First-principles data

BaAgAuGeS4 in #5 was studied in r²SCAN+rVV10, where its Ag 4d electron count per atom (filled states) equals 9.8, its Ag 4d-band center vs. VBM (occupied states) equals -4.24 eV, its Ba 5p electron count per atom (filled states) equals 6.0, its Ba 5p-band center vs. VBM (occupied states) equals -13.55 eV, its Au 5d electron count per atom (filled states) equals 9.6 and its Au 5d-band center vs. VBM (occupied states) equals -4.03 eV.

Within r2SCAN meta-GGA, the Ca-Mg-Cu compound CaMg3Cu in #65 is found to have a bare Drude plasma energy of 5.29 eV, a lowest of the three principal unscreened plasma energies of 4.23 eV, a position of the lowest plasmon resonance of 10.61 eV, a quasi-static Q_LSPR (−ε1/ε2) at 633 nm of 1.7, a solar absorptance αs (opaque) of 21 % and a T_lum (film thickness 10 nm) of 34 %.

Within r2SCAN meta-GGA, Th2Zn17-type Pr2Fe17 in R-3m is found to have an interband contribution to ε2 at 3 eV of 17 and an interband contribution to ε2 at 5 eV of 5.9.

Within r2SCAN meta-GGA, BaSrInSbO6 in F-43m is found to have a Ba 5p electron count per atom (filled states) of 5.9, a Ba 5p-band center vs. VBM (occupied states) of -10.23 eV, an In 5s electron count per atom (filled states) of 0.5, an In 5s-band center vs. VBM (occupied states) of -5.73 eV, an In 5p electron count per atom (filled states) of 0.8 and an In 5p-band center vs. VBM (occupied states) of -3.61 eV.

Tl4PuCl7 (thallium plutonium chloride) in #12 was studied in r²SCAN+rVV10, where its NN Pu–Cl separation equals 2.67 Å and its NN Tl–Cl separation equals 2.79 Å.

ordered CoSn0.5Ge0.5 in #14 was studied in r2SCAN meta-GGA, where its absorption cross section per unit volume of a small sphere in water from 400 to 700 nm equals 13 μm²/μm³ and its absorption cross section per unit volume of a small sphere in water from 700 to 1350 nm equals 5.2 μm²/μm³.

Within r2SCAN meta-GGA, RbYS4 in P4/nbm is found to have an enthalpy of formation of -1.43 eV per atom.

Ti4GeC2S in #187 was studied in r2SCAN meta-GGA, where its mean Bader effective charge QB of Ti equals 1.60 e, its mean Bader effective charge QB of Ge equals -1.02 e, its mean Bader effective charge QB of C equals -2.04 e and its mean Bader effective charge QB of S equals -1.29 e.